Task: estimate the RPA, on RPBE's structures result for CsCl-type ScRh (1 1 0) (sites: 2).
Answer: adsorption energy of CO in the random phase approximation -1.45 eV

Q: What does RPA, on RPBE's structures give for HfTiFe₂ (1 1 1) [P4/mmm] (sites: 2)?
A: The adsorption energy of CO in the random phase approximation is -2.50 eV.

Q: What does RPA, on RPBE's structures give for Ni₂ZnSi₃ (0001) [R3m] (sites: 2)?
A: The adsorption energy of CO in the random phase approximation is -0.79 eV.

Q: What does RPA, on RPBE's structures give for Li₂PdAl (1 1 1) [F-43m] (sites: 2)?
A: The adsorption energy of CO in the random phase approximation is -0.42 eV.

Q: What does RPA, on RPBE's structures give for silver (1 1 1)?
A: The adsorption energy of CO in the random phase approximation is 0.05 eV.

Task: estimate the RPA, on RPBE's structures result for ThPd₃ (0001) [P6₃/mmc].
Answer: adsorption energy of CO in the random phase approximation -0.60 eV

Q: What does RPA, on RPBE's structures give for RhPb (0001) [P6/mmm] (sites: 2)?
A: The adsorption energy of CO in the random phase approximation is -1.84 eV.

Task: estimate the the study of adsorption in the RPA (on RPBE's orbitals and r2SCAN's structures) result for Ti₂ReNi₂Ga (11-20) [P-3m1] (sites: 2).
Answer: adsorption energy of CO in the random phase approximation -1.61 eV and RPA energy of atop CO relative to its most stable non-atop site -0.03 eV

Task: estimate the RPA, on RPBE's structures result for the (11-20) surface of TiRhZn [P-3m1].
Answer: adsorption energy of CO in the random phase approximation -1.63 eV

Q: What does RPA, on RPBE's structures give for Rh₃Cu (0 0 1) [P4/nmm] (sites: 2)?
A: The adsorption energy of CO in the random phase approximation is -0.75 eV.

Task: estimate the RPA, on RPBE's structures result for Sc₃Ti₅N₈ (01-12) [R-3m].
Answer: adsorption energy of CO in the random phase approximation -0.33 eV

Q: What does RPA, on RPBE's structures give for ThPd₅Ga₂ (0 0 1) [I4/mmm] (sites: 2)?
A: The adsorption energy of CO in the random phase approximation is -0.02 eV.

Task: estimate the RPA, on RPBE's structures result for YInAs (0 0 1) [P4/nmm] (sites: 1).
Answer: adsorption energy of CO in the random phase approximation -0.36 eV

Task: estimate the RPA, on RPBE's structures result for Zr₇C₃Se₆ (0 0 1) [C2/m] (sites: 2).
Answer: adsorption energy of CO in the random phase approximation -1.05 eV

Task: estimate the RPA, on RPBE's structures result for YZr₄N₆ (0 0 1) [Cmcm].
Answer: adsorption energy of CO in the random phase approximation -1.43 eV

Q: What does RPA, on RPBE's structures give for Ni₃InSbS₂ (0001) [R-3m] (sites: 2)?
A: The adsorption energy of CO in the random phase approximation is -0.20 eV.

Q: What does RPA, on RPBE's structures give for NiIr₂Ge₆ (1 0 1) [Immm] (sites: 2)?
A: The adsorption energy of CO in the random phase approximation is -0.63 eV.

Task: estimate the RPA, on RPBE's structures result for CsCl-type IrAl (1 1 0) (sites: 2).
Answer: adsorption energy of CO in the random phase approximation -1.70 eV

Q: What does RPA, on RPBE's structures give for CuMgVO₄ (0 1 0) [Cmcm] (sites: 1)?
A: The adsorption energy of CO in the random phase approximation is -0.29 eV.

Q: What does RPA, on RPBE's structures give for TiRh₃Zn₂ (0 0 1) [P4/nmm] (sites: 2)?
A: The adsorption energy of CO in the random phase approximation is -1.53 eV.